Computed values

With rev-vdW-DF2, we obtain for a neutral W-on-Se antisite in NbWS3Se (space group P3m1) (24-atom cell, from the pure elements) a formation energy of 4.6 eV.

Calculations on a neutral lithium vacancy (V_Li) in Suzuki phase Li6MgF8 (30-atom host supercell) with GGA-PBEsol yield a net spin magnetisation per cell of 1 μB and a largest atomic spin magnetic moment of 0.121 μB.